compound & system & theory & remark & result \\
\hline
nitrided GeO2 on Ge(001) & Ge atom (bonded to 2 O at 1.73 to 1.75 Å and 2 N at 1.88 Å; 2.2 Å into the amorphous GeO2 from the interface) in a stack & HSE06 ΔSCF & atoms' shifts narrowly missed their lab check; one small model of the interface; includes this model's interface dipole & Ge 2p CLS vs. mean BE inside the Ge 1.88 eV \\
gas-phase reaction Hf(OMe)4(OH2) → Hf(OMe)4 + H2O & - & a collision-limit estimate on CCSD(T)//PBE0-D3(BJ) & not checked against measurements; at the collision or kT/h limit & log10 of the upper-bound first-order rate constant (s⁻¹) in the high-pressure limit at 400 °C 13.1 \\